DFT results

r2SCAN+rVV10 run on Co2PdNi6 [C2/m] finished: electronic density of states near the Fermi level (within about 0.2 eV) = 1.010 states/eV per atom, electron spin polarization in an energy window around EF = -74.64 %, maximum local spin moment = 2.027 μB
PBEsol run on Mo₃TiN₄ [P2/m, #10], +4.5% biaxial strain in the (001) plane, other dimensions held finished: electronic density of states near the Fermi level (within about 0.2 eV) = 0.497 states/eV per atom, energy relative to the unstrained structure = 86.67 meV per atom, mean in-plane stress (negative in compression) = 28.82 GPa